First-principles data

dissociative ionization of gaseous S(O)H₂ into H₂S + O⁺ + 2 e⁻ by electron impact | r²SCAN-D4//ωB97X-D3(BJ) (remark: not checked against measurements) | thermodynamic energy threshold E_thr at 0 K 16.60 eV
an isolated pair of neutral Co and Xe atoms, lowest electronic state found, spin-unrestricted | scalar-relativistic r²SCAN | number of excess majority-spin electrons at a distance of 0.7 Å 1 | number of excess majority-spin electrons at a distance of 0.8 Å 1 | number of excess majority-spin electrons at a distance of 0.9 Å 1 | number of excess majority-spin electrons at a distance of 1 Å 1 | number of excess majority-spin electrons at a distance of 1.1 Å 1 | number of excess majority-spin electrons at a distance of 1.2 Å 1
Pb-substituted polar orthorhombic HfO₂ with Pb on 9.38% of cation sites and 4.69% of the O sites vacant to compensate it, unstressed, a single quasi-random Hf₂₉Pb₃O₆₁ supercell, uniform P reversal in which polar and spacer layers trade places | r²SCAN+rVV10 (remark: this method missed its lab check; real films switch at far lower fields) | intrinsic coercive field from max. dE/dP along the path, forward switching 10.0 MV/cm | intrinsic coercive field from the maximum slope of the switching path, backward 5.2 MV/cm
the gas-phase dissociative electron attachment e⁻ + SiH2FCl → SiHFCl⁻ + H | r²SCAN-D4//ωB97X-D3(BJ) (remark: not checked against measurements) | thermodynamic energy threshold E_thr at 0 K 1.92 eV
reaction Ta((CH3)3CN)(NH2)* → Ta((CH3)3CNH)(NH)* on N-terminated ε-TaN(10-11) | RPBE//rev-vdW-DF2 | barrier height from the adsorbed reactant to the transition state 2.11 eV
silicon-I, copper substitutional, net spin moment: 1 μB for charge 0, 0 μB for charge -1 | DFT (r2SCAN) (remark: the spin is unsure; this method missed its lab check) | (−/0) charge transition level above the VBM 0.31 eV | (−/0) charge transition level below the CBM 0.46 eV [experiment: Si (Fd-3m): defect level above the valence band = 0.24 eV (for Cu, acceptor, lowest of three levels), defect level above the valence band = 0.49 eV (for Cu, acceptor, 0/- level)]
H₂O adsorbed on the Co (0001) facet | r²SCAN+rVV10//rev-vdW-DF2 (remark: the same calculation in rev-vdW-DF2 missed its lab check) | adsorption energy ΔE_ads (exothermic negative) -0.55 eV
NMe2Pr adsorbed on bare Cu(111), adsorbed without dissociation, 1.14/nm² | r²SCAN+rVV10 | E_def(surface) 0.13 eV | ΔE_def of the adsorbate 0.10 eV | E_int between the deformed adsorbate and surface -1.37 eV | nonlocal dispersion contribution to the adsorption energy -0.56 eV